Crystal  Symmetry  Method  Result
cubic SnZr₅N₈  F4̄3m  PET-OMAD-S (machine-learned potential)  cell volume per atom 13.4 A^3/atom
tetragonal CdNa₂SiSe₄  I4̄2m  HSE06  formation energy -0.86 eV per atom
hexagonal PbHOBr  P6₃mc  MACE-MPA-0 (machine-learned potential)  formation energy -1.21 eV per atom
cubic PtTi₃  Pm3̄m  PBEsol  DOS near EF (about ±0.2 eV) 1.578 states/eV per atom; mean Fermi speed 2.371 10⁵ m/s